Sc3RhNi2 (space group P4/mmm); r²SCAN+rVV10; V/N: 15.8 A^3/atom
Sn2Pb3Se6 (space group C2); r²SCAN; E_f: -0.53 eV per atom
ordered Mg0.5Hg0.5S (space group R-3m, rhombohedral); SCAN+rVV10; calculated Eg^dir: 2.362 eV
NiAuFe (space group I4mm, tetragonal); BLYP; V/N: 14.6 A^3/atom
Zn2SnGeSb4 (space group I-4); SevenNet-l3i5 (machine-learned potential); elastic modulus C44: 13.61 GPa; Poisson's ratio (Voigt–Reuss–Hill average): 0.362; polycrystalline longitudinal sound velocity: 3.123 km/s; transverse sound velocity vt of the polycrystalline aggregate: 1.452 km/s; θD^el: 154.6 K
PtHfS3Te (space group P3m1, trigonal); HSE06; calculated bandgap: 0.00 eV
Mo3Ni2 (space group C2/m); HISS; density of states within about 0.2 eV of the Fermi energy: 0.365 states/eV per atom
ordered In0.5Ga0.5Te (space group P4/mmm, tetragonal), P = 6 GPa; LDA (remark: doubtful); Fermi velocity averaged over the Fermi surface: 8.246 10⁵ m/s
InAuGe2O6 (space group R3, rhombohedral); PBEsol; density of states within about 0.2 eV of the Fermi energy: 0.296 states/eV per atom; Voigt–Reuss–Hill shear modulus: 67.75 GPa; isotropic Young's modulus in the Voigt–Reuss–Hill (VRH) scheme: 178.1 GPa; elastic modulus C11: 299.9 GPa; elastic modulus C12: 153.2 GPa; elastic modulus C13: 86.10 GPa
Ni2W (space group Immm, orthorhombic); PBEsol; bulk modulus B: 278 GPa
Ru3PtCu2Al6 (space group I4mm); PET-MAD-S 1.6 (machine-learned potential); Voigt–Reuss–Hill shear modulus: 99.98 GPa; isotropic Young's modulus in the Voigt–Reuss–Hill (VRH) scheme: 249.8 GPa; highest Γ-point phonon frequency of the simulation cell: 402.0 cm-1; Poisson's ratio (Voigt–Reuss–Hill average): 0.249; polycrystalline longitudinal sound velocity: 6.036 km/s; transverse sound velocity vt of the polycrystalline aggregate: 3.489 km/s
Ni8V3Nb (space group Immm, orthorhombic), -0.5% biaxial strain parallel to (001); HSE06; calculated bandgap: 0.00 eV
Zr3ZnC (space group Pm-3m); PET-MAD-S 1.6 (machine-learned potential); bulk modulus B: 141 GPa
InAuTi (space group F-43m, cubic); r²SCAN (remark: without LO-TO splitting); highest Γ-point phonon frequency: 198 cm-1
PdSr2H4 (space group I4/mmm, tetragonal); SCAN; V/N: 14.9 A^3/atom
TlSiTe3 (space group P-31m, trigonal); HISS+SOC; calculated bandgap: 0.00 eV
AlGa3In2Sb6 (space group Pmm2, orthorhombic); r²SCAN; calculated bandgap: 0.28 eV
ZnSrBaP2 (space group Cmc2_1, orthorhombic); PBEsol; E_f: -0.96 eV per atom
ZnPdY2O6 (space group R-3, rhombohedral); HSE06; lattice constant a: 5.552 Å; unit-cell edge length c: 13.17 Å; crystallographic density Dx: 6.316 g/cm³; average distance from each atom to its closest neighbor: 2.033 Å; average distance d_avg from Y to the 6 nearest atoms: 2.334 Å
Ga2In5P5As2 (space group R3m, rhombohedral), P = 3 GPa; WC; calculated Eg^dir: 0.273 eV
ordered Zr0.5Ti0.5Si (space group P2_1/m, monoclinic); r²SCAN; electrical resistivity at 300 K: 22.0 μΩ-cm
RuNiLaSi2 (space group I-4m2, tetragonal); PBEsol; V/N: 16.6 A^3/atom
InAl2NAs2 (space group P3m1), -1.5% biaxial strain in the (0001) plane, other dimensions held; r²SCANh (remark: doubtful: the k-mesh, or the interpolation on it, may be too coarse); calculated bandgap: 0.20 eV
In2AlGaS2TeSe (space group Pm); PBEsol; bulk modulus B: 27 GPa
PdK2Se2 (space group Immm, orthorhombic); r²SCAN; V/N: 27.1 A^3/atom
Nb2Ta2CN (space group P-3m1, trigonal); vdW-DF3-opt1; V/N: 13.6 A^3/atom
TiNb3C4 (space group Pm-3m); RPA@PBEsol (remark: doubtful: it includes the strain energy of another functional's geometry); E_f: -0.74 eV per atom
InAl3AsSb3 (space group R3m); PET-OMAD-S (machine-learned potential); E_f: -0.14 eV per atom
AlCoIrZr (space group F-43m, cubic); HSE06; calculated bandgap: 0.00 eV
CoRuVSi3 (space group R3m, rhombohedral), under biaxial strain of +2% in the (0001) plane, other dimensions fixed; HSE06; calculated bandgap: 0.00 eV
AuMoTi2 (space group Ama2, orthorhombic); PET-OMAD-S (machine-learned potential); bulk modulus B: 169 GPa
AlNb2C (space group R3m, rhombohedral); PBEsol; V/N: 14.3 A^3/atom